First-principles data

r²SCAN+rVV10 predicts that Cu at an interstitial site (Cu_i) in wurtzite CdSe [No. 186] has a lattice volume expansion due to a single copper interstitial of 16.3 Å³ and a change in total magnetization of the cell upon insertion of one Cu atom of 0.00 μB.
r²SCAN+rVV10 predicts that Cu at an interstitial site (Cu_i) in Cd14SnTe16 [No. 111] has a lattice volume expansion due to a single copper interstitial of 13.5 Å³ and a change in total magnetization of the cell upon insertion of one Cu atom of 0.00 μB.